Computed values

| crystal | space group | theory | result |
|---|---|---|---|
| hexagonal HfAg2Zn3 | P6/mmm | r2SCAN | per-atom electron population of the occupied Hf(5d) states 3.4; occupied Hf 5d band center relative to the Fermi level -2.09 eV; per-atom electron population of the occupied Ag(4d) states 9.7; occupied Ag 4d band center relative to the Fermi level -5.88 eV; per-atom electron population of the occupied Zn(3d) states 10; occupied Zn 3d band center relative to the Fermi level -7.75 eV |
| orthorhombic YPtSn2 | Cmcm | r2SCAN | per-atom electron population of the occupied Sn(5p) states 2.8; occupied Sn 5p band center relative to the Fermi level -3.70 eV |
| Sc3Pd4Sn | P4/mmm | r2SCAN | per-atom electron population of the occupied Sn(5p) states 3.1; occupied Sn 5p band center relative to the Fermi level -3.42 eV |
| monoclinic NaMoSi2O6 | C2/c | r²SCAN+U | per-atom electron population of the occupied Mo(4d) states 4.0; centre of gravity of the occupied Mo 4d states with respect to the top of the valence band -2.80 eV; per-atom electron population of the occupied Si(3p) states 0.9; centre of gravity of the occupied Si 3p states with respect to the top of the valence band -5.92 eV; per-atom electron population of the occupied O(2p) states 5.1; centre of gravity of the occupied O 2p states with respect to the top of the valence band -4.24 eV |
| tetragonal LuBi2O4Cl | P4/mmm | r2SCAN | per-atom electron population of the occupied Lu(5d) states 1.1; centre of gravity of the occupied Lu 5d states with respect to the top of the valence band -3.18 eV; per-atom electron population of the occupied Lu(4f) states 14; centre of gravity of the occupied Lu 4f states with respect to the top of the valence band -2.17 eV; per-atom electron population of the occupied Bi(6s) states 1.7; centre of gravity of the occupied Bi 6s states with respect to the top of the valence band -8.27 eV |
| rhombohedral CeNCl | R-3m | r²SCAN+rVV10 | per-atom electron population of the occupied Ce(5d) states 1.8; centre of gravity of the occupied Ce 5d states with respect to the top of the valence band -2.88 eV; per-atom electron population of the occupied Ce(4f) states 0.9; centre of gravity of the occupied Ce 4f states with respect to the top of the valence band -1.23 eV; per-atom electron population of the occupied N(2p) states 3.7; centre of gravity of the occupied N 2p states with respect to the top of the valence band -1.61 eV |
| BaAg2TeSe4 | I222 | r²SCAN+rVV10 | per-atom electron population of the occupied Te(5p) states 3.3; per-atom electron population of the occupied Se(4p) states 4.8; occupied Se 4p band center relative to the Fermi level -3.35 eV |
| tetragonal La2YMgN | P4/mmm | r²SCAN+rVV10 | per-atom electron population of the occupied La(5d) states 2.3; occupied La 5d band center relative to the Fermi level -1.34 eV; per-atom electron population of the occupied La(4f) states 0.1; occupied La 4f band center relative to the Fermi level -1.74 eV; per-atom electron population of the occupied Y(4d) states 1.8; occupied Y 4d band center relative to the Fermi level -1.49 eV |
| monoclinic Ba2BiIr3O12 | C2/m | r2SCAN | per-atom electron population of the occupied Ir(5d) states 6.2; occupied Ir 5d band center relative to the Fermi level -4.46 eV; per-atom electron population of the occupied O(2p) states 4.9; occupied O 2p band center relative to the Fermi level -3.49 eV |
| orthorhombic Rh2HfSi | Cmcm | r2SCAN | per-atom electron population of the occupied Rh(4d) states 8.3; occupied Rh 4d band center relative to the Fermi level -2.85 eV; per-atom electron population of the occupied Hf(5d) states 2.9; occupied Hf 5d band center relative to the Fermi level -2.67 eV; per-atom electron population of the occupied Si(3p) states 2.7; occupied Si 3p band center relative to the Fermi level -4.28 eV |
| tetragonal zinc tetracyanonickelate(II) | P4_2/mcm | r2SCAN | per-atom electron population of the occupied Zn(3d) states 9.9; centre of gravity of the occupied Zn 3d states with respect to the top of the valence band -5.07 eV; per-atom electron population of the occupied Ni(3d) states 8.6; centre of gravity of the occupied Ni 3d states with respect to the top of the valence band -1.29 eV; per-atom electron population of the occupied C(2p) states 2.5; centre of gravity of the occupied C 2p states with respect to the top of the valence band -3.67 eV |
| monoclinic NaAcH2F6 | C2/c | r2SCAN | per-atom electron population of the occupied F(2p) states 5.6; centre of gravity of the occupied F 2p states with respect to the top of the valence band -1.39 eV |
| orthorhombic La2PtGa5 | Cmcm | r2SCAN | per-atom electron population of the occupied Ga(4s) states 1.0; occupied Ga 4s band center relative to the Fermi level -6.60 eV; per-atom electron population of the occupied Ga(4p) states 2.1; occupied Ga 4p band center relative to the Fermi level -3.10 eV |
| monoclinic Sc8RuAg2 | C2/m | r2SCAN | per-atom electron population of the occupied Sc(3d) states 1.9; occupied Sc 3d band center relative to the Fermi level -1.25 eV; per-atom electron population of the occupied Ru(4d) states 7.5; occupied Ru 4d band center relative to the Fermi level -2.32 eV; per-atom electron population of the occupied Ag(4d) states 9.7; occupied Ag 4d band center relative to the Fermi level -5.40 eV |
| Tb7RhBr12 | R-3 | r²SCAN+rVV10 | per-atom electron population of the occupied Tb(5d) states 1.8; centre of gravity of the occupied Tb 5d states with respect to the top of the valence band -3.33 eV; per-atom electron population of the occupied Rh(4d) states 8.0; centre of gravity of the occupied Rh 4d states with respect to the top of the valence band -3.15 eV; per-atom electron population of the occupied Br(4p) states 5.3; centre of gravity of the occupied Br 4p states with respect to the top of the valence band -5.45 eV |
| monoclinic Pb2TeO5 | C2/c | r2SCAN | per-atom electron population of the occupied Te(5p) states 1.3; centre of gravity of the occupied Te 5p states with respect to the top of the valence band -5.58 eV; per-atom electron population of the occupied O(2p) states 5.0; centre of gravity of the occupied O 2p states with respect to the top of the valence band -2.68 eV |
| rhombohedral Tl4SrCl6 | R-3c | r²SCAN+rVV10 | per-atom electron population of the occupied Tl(6s) states 1.9; centre of gravity of the occupied Tl 6s states with respect to the top of the valence band -3.18 eV; per-atom electron population of the occupied Tl(6p) states 0.7; per-atom electron population of the occupied Cl(3p) states 5.6; centre of gravity of the occupied Cl 3p states with respect to the top of the valence band -1.72 eV |
| Bi4AuTe7 | P-3m1 | r²SCAN+rVV10 | per-atom electron population of the occupied Bi(6s) states 1.9; occupied Bi 6s band center relative to the Fermi level -11.00 eV; per-atom electron population of the occupied Bi(6p) states 2.7; per-atom electron population of the occupied Au(5d) states 9.7; occupied Au 5d band center relative to the Fermi level -4.05 eV; per-atom electron population of the occupied Te(5s) states 1.9 |
| MnVO(PO4) | P-1 | r²SCAN+U | per-atom electron population of the occupied Mn(3d) states 5.2; centre of gravity of the occupied Mn 3d states with respect to the top of the valence band -3.22 eV; per-atom electron population of the occupied V(3d) states 3.1; centre of gravity of the occupied V 3d states with respect to the top of the valence band -2.25 eV; per-atom electron population of the occupied P(3p) states 1.0; centre of gravity of the occupied P 3p states with respect to the top of the valence band -7.07 eV |
| monoclinic iron(II) metasilicate | C2/c | r²SCAN+U | per-atom electron population of the occupied Fe(3d) states 6.2; centre of gravity of the occupied Fe 3d states with respect to the top of the valence band -3.53 eV; per-atom electron population of the occupied Si(3p) states 0.9; centre of gravity of the occupied Si 3p states with respect to the top of the valence band -6.64 eV; per-atom electron population of the occupied O(2p) states 5.2; centre of gravity of the occupied O 2p states with respect to the top of the valence band -4.91 eV |
| monoclinic NaAg2PtCl8 | P2/m | r²SCAN+rVV10 | per-atom electron population of the occupied Ag(4d) states 9.7; occupied Ag 4d band center relative to the Fermi level -2.69 eV; per-atom electron population of the occupied Pt(5d) states 8.0; occupied Pt 5d band center relative to the Fermi level -4.41 eV; per-atom electron population of the occupied Cl(3p) states 5.4; occupied Cl 3p band center relative to the Fermi level -2.87 eV |
| rhombohedral BaMn2(PO4)2 | R-3 | r²SCAN+U | per-atom electron population of the occupied Ba(5p) states 6.0; centre of gravity of the occupied Ba 5p states with respect to the top of the valence band -11.06 eV; per-atom electron population of the occupied Mn(3d) states 5.2; centre of gravity of the occupied Mn 3d states with respect to the top of the valence band -2.18 eV; per-atom electron population of the occupied P(3p) states 1.1; centre of gravity of the occupied P 3p states with respect to the top of the valence band -5.82 eV |
| rhombohedral La2Pd6BSb | R-3m | r2SCAN | per-atom electron population of the occupied La(5d) states 1.9; occupied La 5d band center relative to the Fermi level -2.74 eV; per-atom electron population of the occupied La(4f) states 0.2; occupied La 4f band center relative to the Fermi level -2.44 eV; per-atom electron population of the occupied Pd(4d) states 9.2; occupied Pd 4d band center relative to the Fermi level -3.27 eV |
| tetragonal Sr2Cu3Ga4Ge | P-4m2 | r2SCAN | per-atom electron population of the occupied Ge(4s) states 1.4; occupied Ge 4s band center relative to the Fermi level -8.79 eV; per-atom electron population of the occupied Ge(4p) states 3.0; occupied Ge 4p band center relative to the Fermi level -3.65 eV |
| monoclinic CsPbCoCl5 | C2/c | r²SCAN+U+rVV10 | per-atom electron population of the occupied Cs(5p) states 6.0; centre of gravity of the occupied Cs 5p states with respect to the top of the valence band -6.56 eV; per-atom electron population of the occupied Pb(6s) states 2.0; centre of gravity of the occupied Pb 6s states with respect to the top of the valence band -6.00 eV; per-atom electron population of the occupied Pb(6p) states 1.2; per-atom electron population of the occupied Co(3d) states 7.2 |
| rhombohedral SrAgZn2 | R3m | r2SCAN | per-atom electron population of the occupied Ag(4d) states 9.9; occupied Ag 4d band center relative to the Fermi level -5.23 eV; per-atom electron population of the occupied Zn(3d) states 10; occupied Zn 3d band center relative to the Fermi level -7.50 eV |
| tetragonal FeCoIr2 | P4/mmm | r2SCAN | per-atom electron population of the occupied Fe(3d) states 6.5; occupied Fe 3d band center relative to the Fermi level -3.61 eV; per-atom electron population of the occupied Co(3d) states 7.6; occupied Co 3d band center relative to the Fermi level -3.02 eV; per-atom electron population of the occupied Ir(5d) states 8.1; occupied Ir 5d band center relative to the Fermi level -3.36 eV |
| C15 CaAl2 | Fd-3m | r2SCAN | per-atom electron population of the occupied Al(3p) states 2.6; occupied Al 3p band center relative to the Fermi level -2.78 eV |
| orthorhombic La11Pd4Ag9 | Cmmm | r2SCAN | per-atom electron population of the occupied La(5d) states 2.2; occupied La 5d band center relative to the Fermi level -1.86 eV; per-atom electron population of the occupied La(4f) states 0.2; occupied La 4f band center relative to the Fermi level -1.87 eV; per-atom electron population of the occupied Pd(4d) states 9.2; occupied Pd 4d band center relative to the Fermi level -3.48 eV |
| La2Ir | Pnma | r2SCAN | per-atom electron population of the occupied La(5d) states 2.2; occupied La 5d band center relative to the Fermi level -2.09 eV; per-atom electron population of the occupied La(4f) states 0.2; occupied La 4f band center relative to the Fermi level -2.19 eV; per-atom electron population of the occupied Ir(5d) states 7.9; occupied Ir 5d band center relative to the Fermi level -2.70 eV |
| hexagonal Zr3AuAl3Si2 | P-62m | r2SCAN | per-atom electron population of the occupied Si(3p) states 3.0; occupied Si 3p band center relative to the Fermi level -3.66 eV |
| SrCuBr3 | Pna21 | r²SCAN+rVV10 | per-atom electron population of the occupied Cu(3d) states 9.9; centre of gravity of the occupied Cu 3d states with respect to the top of the valence band -0.72 eV; per-atom electron population of the occupied Br(4p) states 5.7; centre of gravity of the occupied Br 4p states with respect to the top of the valence band -3.26 eV |